RPBE//rev-vdW-DF2 gives the reaction MoCl$_{4}$* + H* → MoCl$_{3}$* + HCl* on Mo(110) precovered with 10.7 H per nm² (periodic surface cell of 1.12 square nanometres) (remark: it may split as it lands; the barrier may be too high, as the path starts above the reactants' lowest state; only an estimate, as no saddle converged) an E$_{a}$ relative to separately adsorbed reactants of 2.38 eV.